First-principles data

SrB2F8 in C2/m, Si_B defect, substituted fraction x = 1/8 by DFT (LDA) (remark: doubtful: it includes the strain energy of another functional's geometry) → ΔE_sub 2.53 eV